At2Be (space group C2/c); optPBE-vdW; computed electronic band gap 3.20 eV
CuAl5 intermetallic (space group Pmmm), constrained to the AgAl5 lattice; HSE; computed electronic band gap 0.00 eV
calcium magnesium selenide Ca2MgSe3 (space group Cc); r2SCANh; computed electronic band gap 4.01 eV
RuCu3Al4 intermetallic (space group P4/mmm); optB86b-vdW; computed electronic band gap 0.00 eV